Within DFT-r2SCAN, an O atom (bonded to 1 In and 2 Ga; 3.05 Å from the defect) at an O vacancy holding one H (charge +1; as H on metal; the missing O was bonded to 1 In, 1 Ga and 2 Zn; nearest metals Zn at 1.6 Å, In at 2.2 Å, Zn at 2.6 Å, Ga at 3.1 Å and In at 3.4 Å) in amorphous InGaZnO4 (cooled at 270 K/ps) (remark: not checked against measurements; a learned potential made the glass; includes a lasting rearrangement of the glass; without the cell's charged background, about 0.2 eV higher per unit of positive charge; with the core hole its sign may differ) is found to have an O 1s BE shift (initial state only) vs. mean O BE of the defect-free film of 0.52 eV and an initial-state O 1s core-level shift (CLS) from the same atom's binding energy in the pristine structure of -0.09 eV.